[hybrid DFT (HSE06)] cassiterite (SnO₂), tin-site tantalum complexed with tin-site zinc (Ta_Sn–Zn_Sn), charge +1, spin 1, about C1 symmetry, nucleus: Sn with 6 O at 2.01 to 2.15 Å, 2.15 Å from the atom with the most spin, mean of 2 alike (remark: the isotropic part lacks core polarization): isotropic ¹¹⁹Sn hyperfine coupling a = 69.1 MHz, axial ¹¹⁹Sn hyperfine coupling b (A∥ = a + 2b) = 2.93 MHz